First-principles data

α-cristobalite SiO2(101) with single silanols (one OH per surface Si) at 4.9 per nm², reaction O-H* + SiMe3(OMe) → O-SiMe3* + MeOH (first ligand exchange), 1.63 nm² cell by RPBE//r2SCAN+rVV10 (remark: r2SCAN+rVV10 missed its lab check on barriers) => Ea from the adsorbed state 1.57 eV, transition-state energy relative to the separated reactants 1.54 eV, reverse barrier from the adsorbed products 1.81 eV
Al(Me-amd)(CH3)2 adsorbed on Ni(111), Me-amd: N,N'-dimethylacetamidinate by RPBE//rev-vdW-DF2 (remark: the same calculation in rev-vdW-DF2 missed its lab check) => adsorption energy E_ads (negative = bound) 0.36 eV, formation energy referenced to solid Al and gas-phase CH4, NH3 and H2 5.99 eV